compound & system & functional & remark & result \\
\hline
a-Ga2O3 & O atom (bonded to 3 Ga at 1.82 to 2.06 Å), sample 8, generated by quenching, no defect introduced & r2SCAN with semicore states & such values missed their lab check; a learned potential made the glass & ¹⁷O C_Q 6.18 MHz \\
Cl-doped InAs (F-43m, 6.25% of As sites substituted, 1.1×10²¹ cm⁻³) & periodic array of neutral dopants, at the undoped r2SCAN+rVV10 lattice, site symmetry mm2, no spin-orbit coupling & LAK on r2SCAN geometries & not checked against measurements; the host is distorted throughout the cell & calculated average position of the impurity-derived gap band with respect to the valence band top 0.10 eV; calculated lower edge of the in-gap impurity band relative to the VBM -0.12 eV; calculated highest energy of the in-gap dopant band relative to the VB edge 0.19 eV; proportion of in-gap impurity band states occupied by electrons 100 %; projection of the in-gap impurity band onto the Cl atom 7 %; contribution of the atoms neighboring Cl to the in-gap impurity band 33 % \\
hydrolytic cleavage of the germanium–oxygen bond of the SiGe model compound GeH(SiH3)2-OH by H2O in an aqueous medium & 3 additional explicit water molecules, pure water, associative mechanism & ωB97M-V/SMD//B3LYP-D4 & this method missed its lab check & gas-phase electronic contribution to the activation free energy at 25 °C 81.4 kJ mol⁻¹; ΔΔG‡_solv (continuum model, 25 °C) -20.6 kJ mol⁻¹; ΔZPVE term in ΔG‡ (25 °C) -0.3 kJ mol⁻¹; finite-temperature enthalpy correction to the Gibbs free energy barrier (without ZPVE) at 25 °C 0.2 kJ mol⁻¹; ΔG‡ − ΔH‡ at 25 °C (entropic term, −TΔS‡) 42.6 kJ mol⁻¹ \\
bare Mo(110) & band of the up-and-down vibration of H bonded to three Mo (mixed with the in-plane vibration of H bonded to three Mo; one mode per cell) at the reacting site after the step aniline → NHPh* + H* (aniline dissociates at a bond to H), 1.1 nm² cell & r2SCAN+rVV10 & the product may have lower forms & fraction of the band's vibrational character from the assigned motion 66 % \\
low quartz (silicon(IV) oxide) & V_O-C_O complex, total magnetic moment 2 μB for q = 0 and 1 μB for q = -1 & hybrid DFT (HSE06) & the spin is unsure; from an extrapolated curve; such barriers missed their lab check, and real ones can be far lower & electron capture barrier Eb (classical, CCD, initial charge state q = 0) 1.07 eV \\
Si-Si oxidation step for Si in NH3/H2O2/H2O solution (cluster model: Si(SiH3)2F-SiH3) & 3 additional explicit water molecules, 1 M preassociated etchant, stepwise oxidation & r2SCAN-D4/SMD//B3LYP-D4 & this method missed its lab check; in ωB97M-V/SMD it lies below a neighboring minimum, so is no barrier from that side & ΔG at 25 °C from the separated reactants to the first transition state (Si–O bond formation with hydrogen transfer) 20.5 kJ mol⁻¹ \\
interstitial Bi in amorphous W36Si14N50 & relaxed from the largest voids, site-averaged & PBEsol on r2SCAN geometries & the same calculation in r2SCAN missed its lab check; a learned potential made the glass; a lower path may be missing; the glass settled further at some sites; single hops understate the barrier to diffusion & activation energy of the lowest-barrier elementary jump 2.23 eV \\
amorphous gallium zinc oxide with an atomic Ga:Zn ratio of 2:1 & Zn atom (bonded to 5 O; 3.75 Å from the defect) at an O vacancy (charge +2; the missing O was bonded to 3 Ga and 1 Zn; nearest metals Ga at 2.4 Å, Ga at 2.4 Å, Ga at 2.5 Å, Zn at 2.7 Å and Zn at 3.0 Å) & DFT (r2SCAN) & not checked against measurements; a learned potential made the glass; includes a lasting rearrangement of the glass; without the cell's charged background, about 0.2 eV higher per unit of positive charge; with the core hole its sign may differ & initial-state zinc 1s core-electron binding energy minus its mean value in the film without defects 0.05 eV; initial-state Zn 1s core-level binding energy shift relative to the same atom in the defect-free structure 0.17 eV \\
wurtzite gallium mononitride & Be_i-Mg_Ga complex, charge-state-specific ground-state geometry & DD-r2SCAN & not checked against measurements & ΔV_rel (q = +1, EF = EV) 7.5 Å³; V_rel (q = +1, EF = CBM) 13.5 Å³; formation energy shift per percent of tensile biaxial (001) strain, q = +1, at EF = EV -112 meV/%; strain derivative of the defect formation energy for uniaxial stress along [100] (tensile strain positive), charge state +1, EF at the VBM, minimum over defect orientations -47 meV/%; maximum strain derivative of the defect formation energy over orientations, uniaxial tension along [100], charge state +1, Fermi level at the VBM -20 meV/% \\
fluorinated monoclinic HfO2(-111), with 18.3 F per nm² & one impact of a neutral 50 eV Kr atom, incident along the normal, on a line that passes 1.14 Å from F 1.0 Å above the top and 1.30 Å from Hf 0.5 Å below the top, slab at 0 K & DFT (r2SCAN) & not checked against measurements; a longer run might end differently; one trajectory, not a mean; too near zero to tell its sign & net energy change of the relaxed slab plus any departed species at rest, relative to the pristine slab and the free projectile 0.34 eV \\
one Ta atom adsorbed on 2% biaxially tensile-strained free-standing monolayer h-BN with a single B vacancy & TS for passing through the sheet & r2SCAN+rVV10 & - & perpendicular distance from the mid-plane of the sheet 0.06 angstrom; q_Bader(Ta) 1.64 e; Hirshfeld atomic spin moment, Ta 0.00 μ_B; total magnetic moment 0.0 μ_B; nearest-neighbour Ta–N distance 1.88 angstrom; nearest-neighbour Ta–B distance 2.66 angstrom \\
unfunctionalized TiN(100) & ordered monolayer of the alcohol C8H18O (R-OH → RO* + ½ H2, R = octyl), molecules packed at 3.2 per nm², 2 to a cell & optB88-vdW on rev-vdW-DF2 geometries & this kind of calculation missed its lab check; such changes were mostly too negative; noisy by about 0.05 eV & work function change upon coating 0.36 eV \\